First-principles data

TaNiP₂ [Pnma, #62]; DFT (r2SCAN); minimum Ni–P interatomic distance 2.26 angstrom; minimum Ta–P interatomic distance 2.51 angstrom
Ba₃TeO₄Cl₂ [Amm2, #38]; DFT (r2SCAN); minimum Te–O interatomic distance 1.99 angstrom; minimum Ba–O interatomic distance 2.57 angstrom; minimum Ba–Cl interatomic distance 3.30 angstrom
Rb2AsF5 [Cmcm]; DFT (r2SCAN); minimum As–F interatomic distance 1.79 angstrom; minimum Rb–F interatomic distance 2.77 angstrom
Sc₅CoIr₄ [P4/mmm, #123]; DFT (r2SCAN); minimum Sc–Co interatomic distance 2.74 angstrom; minimum Sc–Ir interatomic distance 2.78 angstrom
MgPdIn₄ [I4/mcm, #140]; DFT (r2SCAN); minimum Mg–Pd interatomic distance 2.76 angstrom; minimum Pd–In interatomic distance 2.90 angstrom
Sc₆GeTe₅ [C2/m, #12]; DFT (r2SCAN); minimum Sc–Ge interatomic distance 2.66 angstrom; minimum Sc–Te interatomic distance 2.92 angstrom
C₈H₁₆Cl₃N₄S₂Sb [P-1, #2]; r2SCAN+rVV10; minimum Sb–Cl interatomic distance 2.55 angstrom
La₂Pd₆Sb [C2/m, #12]; DFT (r2SCAN); minimum Pd–Sb interatomic distance 2.62 angstrom; minimum La–Pd interatomic distance 3.00 angstrom
CsAgTe₃ [C2/c, #15]; r2SCAN+rVV10; minimum Ag–Te interatomic distance 2.69 angstrom; dNN(Te–Te) 2.82 angstrom; minimum Cs–Ag interatomic distance 3.65 angstrom
CoNi₂ [I4₁/amd, #141]; DFT (r2SCAN); dNN(Co–Co) 2.41 angstrom; minimum Co–Ni interatomic distance 2.43 angstrom; dNN(Ni–Ni) 2.45 angstrom
Sr2Au3GaSn4 [P-4m2]; DFT (r2SCAN); minimum Au–Sn interatomic distance 2.67 angstrom; minimum Ga–Sn interatomic distance 2.78 angstrom; minimum Sr–Sn interatomic distance 3.54 angstrom
Sr₃Pd₂Zn₃ [Cmcm, #63]; DFT (r2SCAN); minimum Pd–Zn interatomic distance 2.58 angstrom; minimum Sr–Zn interatomic distance 3.14 angstrom; minimum Sr–Pd interatomic distance 3.23 angstrom
Rb₃K₃SrI₈ [R-3m, #166]; r2SCAN+rVV10; minimum Sr–I interatomic distance 3.30 angstrom; minimum K–I interatomic distance 3.50 angstrom; minimum Rb–I interatomic distance 3.63 angstrom
Sr₂Pa(SH)S₄ [Cmc2₁, #36]; DFT (r2SCAN); minimum H–S interatomic distance 1.35 angstrom; minimum Pa–S interatomic distance 2.46 angstrom; minimum Sr–S interatomic distance 2.99 angstrom
Sr₂CuIn₈ [P4/mmm, #123]; DFT (r2SCAN); minimum Cu–In interatomic distance 2.82 angstrom; dNN(In–In) 2.96 angstrom; minimum Sr–In interatomic distance 3.34 angstrom
Ba4PbF10 [I4/mmm]; DFT (r2SCAN); minimum Pb–F interatomic distance 2.60 angstrom; minimum Ba–F interatomic distance 2.67 angstrom
FrHF₂ [I4/mcm, #140]; DFT (r2SCAN); minimum H–F interatomic distance 1.14 angstrom; minimum Fr–F interatomic distance 3.17 angstrom
NaHfCl₁₄ [P1, #1]; r2SCAN+rVV10; dNN(Cl–Cl) 2.00 angstrom; minimum Hf–Cl interatomic distance 2.38 angstrom; minimum Na–Cl interatomic distance 2.73 angstrom
YPt5Ge2 [Immm]; DFT (r2SCAN); minimum Pt–Ge interatomic distance 2.39 angstrom; minimum Y–Ge interatomic distance 3.14 angstrom
PaU₄O₁₀ [I4/m, #87]; r2SCAN+U; minimum Pa–O interatomic distance 2.31 angstrom; minimum U–O interatomic distance 2.34 angstrom
C₃₀H₃₀HgN₄ [P-1, #2]; r2SCAN+rVV10; minimum H–C interatomic distance 1.08 angstrom; minimum N–C interatomic distance 1.28 angstrom; dNN(C–C) 1.38 angstrom; minimum Hg–C interatomic distance 2.08 angstrom
Hg₂SiF₅ [Cm, #8]; r2SCAN+rVV10; minimum Si–F interatomic distance 1.61 angstrom; dNN(Hg–Hg) 2.66 angstrom
NiGa₂MoO₆ [C2/c, #15]; r2SCAN+U; minimum Ga–O interatomic distance 1.82 angstrom; minimum Mo–O interatomic distance 1.98 angstrom; minimum Ni–O interatomic distance 2.07 angstrom
C₂H₃N₃O₄SZn [P-1, #2]; r2SCAN+rVV10; minimum N–H interatomic distance 1.05 angstrom; minimum C–H interatomic distance 1.08 angstrom; minimum C–N interatomic distance 1.31 angstrom; minimum O–S interatomic distance 1.47 angstrom; minimum Zn–O interatomic distance 1.94 angstrom